Calculated properties

Compound  Symmetry  System  Method  Result
tetragonal K3H2F  No. 139  -  DFT (PBEsol)  lowest optical phonon at the zone centre (negative if imaginary) 79.00 cm⁻¹
In2GaN2As  P3m1  -  PET-OMAD-S (machine-learned potential)  lowest optical phonon at the zone centre (negative if imaginary) 39.56 cm⁻¹
tetragonal CuPS3  No. 136  ε = +3.6% along [001], all other strain components zero  DFT (r2SCAN)  lowest optical phonon at the zone centre (negative if imaginary) 42.26 cm⁻¹; mean electronic relative permittivity 6.462; long-wavelength refractive index (mean over directions) 2.542
rhombohedral CuGeSbTe  No. 160  +3.6% shear deformation between [0001] and [11-20]  PET-OMAD-S (machine-learned potential)  lowest optical phonon at the zone centre (negative if imaginary) 34.71 cm⁻¹
cubic Li4PdYb  No. 216  -  MACE-MPA-0 (machine-learned potential)  lowest optical phonon at the zone centre (negative if imaginary) -91.03 cm⁻¹
trigonal Zn5CdSe3Te3  No. 156  -  PET-OMAD-S (machine-learned potential)  lowest optical phonon at the zone centre (negative if imaginary) 23.49 cm⁻¹; mean lattice thermal conductivity at 300 K 3.063 W/(m K); lattice thermal conductivity across the c axis at 300 K 3.619 W/(m K); lattice thermal conductivity along the c axis at 300 K 1.952 W/(m K); mean lattice thermal conductivity at 300 K with a single isotope of each element 3.141 W/(m K)
triclinic GaScAg2SSe3  No. 1  -  DFT (r2SCAN)  lowest optical phonon at the zone centre (negative if imaginary) 23.50 cm⁻¹
Li2ScBiTe4  P2/m  on the lattice of Li2YBiTe4  DFT (r2SCAN)  lowest optical phonon at the zone centre (negative if imaginary) 33.16 cm⁻¹
cubic CuNiTe  No. 216  (001) biaxial strain, ε = -2%  HISS+SOC  lowest optical phonon at the zone centre (negative if imaginary) 114.2 cm⁻¹
tetragonal AgMgCa  No. 107  -  hybrid DFT (HSE06)  lowest optical phonon at the zone centre (negative if imaginary) 113.0 cm⁻¹
rhombohedral Ag8SF6  No. 148  (10-10) biaxial strain, ε = +1%  PET-MAD-S 1.6 (machine-learned potential)  lowest optical phonon at the zone centre (negative if imaginary) 15.56 cm⁻¹
tetragonal Si3GeSn2  No. 119  (001) biaxial strain, ε = +2%  DFT (PBEsol)  lowest optical phonon at the zone centre (negative if imaginary) 63.05 cm⁻¹; mean lattice thermal conductivity at 300 K 41.13 W/(m K); lattice thermal conductivity across the c axis at 300 K 46.05 W/(m K); mean lattice thermal conductivity at 300 K with a single isotope of each element 50.62 W/(m K)
hexagonal ZnLaSi  No. 194  -  DFT (LDA)  lowest optical phonon at the zone centre (negative if imaginary) 106.9 cm⁻¹
trigonal Nb5Ta4  No. 164  -  MACE-MPA-0 (machine-learned potential)  lowest optical phonon at the zone centre (negative if imaginary) 64.13 cm⁻¹
Mg2SeTe  R3m  -  DFT (PBEsol)  lowest optical phonon at the zone centre (negative if imaginary) 44.10 cm⁻¹
orthorhombic Pt5Mo  No. 65  -  DFT (r2SCAN)  lowest optical phonon at the zone centre (negative if imaginary) 91.04 cm⁻¹